Computed values

gallium nitride (GaN), Al_{Ga}-Cd_{Ga} pair, charge 0, spin 1/2, about Cs symmetry, nucleus: Ga with 4 N at 1.92 to 1.96 Å, 5.16 Å from the atom with the most spin, mean of 2 alike; DD-PBE0 on HSE06 geometries; ⁶⁹Ga quadrupole coupling constant: -6.94 MHz; N↑ − N↓ in the atom's Voronoi cell: 0.003 electrons
β-Ga₂O₃, N_{O}-S_{O} pair, charge 0, spin 1/2, on the O site with 3 Ga at a mean 1.91 Å and the O site with 3 Ga at a mean 1.87 Å, about C1 symmetry, nucleus: Ga with 3 O at 1.84 to 1.87 Å and 1 N at 1.89 Å, 1.89 Å from the atom with the most spin; DD-PBE0 on HSE06 geometries (remark: this charge is never the stable one); ⁶⁹Ga quadrupole coupling constant: 15.3 MHz; N↑ − N↓ in the atom's Voronoi cell: -0.001 electrons